First-principles data

At the r²SCAN level, an O atom (neighbours Ga at 1.85 Å (which has 3 O), Zn at 2.02 Å (4 O), In at 2.03 Å (4 O); 3.4 Å from the defect) at an O vacancy (charge +1; the missing O was bonded to 2 In, 1 Ga and 1 Zn; nearest metals Ga at 1.8 Å, Zn at 2.3 Å, In at 2.4 Å, In at 3.1 Å and Ga at 3.7 Å) in low-density amorphous InGaZnO4 (5.24 g/cm³) (remark: a learned potential made the glass; this form is never the stable one in HSE06) shows a local s spin magnetization inside the PAW sphere of 0.007 electrons and an atomic p spin population (PAW sphere) of 0.038 electrons.